Q: What does a collision-limit estimate on CCSD(T)//PBE0-D3(BJ) give for the gas-phase reaction SiF2Cl2 → SiFCl2 + F (remark: not checked against measurements)?
A: The log10 of the upper limit to the high-pressure-limit rate constant (s⁻¹) at 200 °C is -55.0, the log10 of the upper limit to the high-pressure-limit rate constant (s⁻¹) at 300 °C is -42.3 and the log10 of the upper limit to the high-pressure-limit rate constant (s⁻¹) at 400 °C is -33.4.